First-principles data

According to r2SCAN meta-GGA, LiZnBe5BO8 (P-42m) has an ε_misfit on Ge(001) (best match with symmetry retained) of 0.6 %, a minimal coincident interface area (MCIA) with Ge(001) at 2% tolerance of 16 Å², a lattice mismatch strain with Ge(001) for the best simple match that retains symmetry of 0.6 % and an epitaxial strain on Ge(001) (best simple match) of 0.6 %.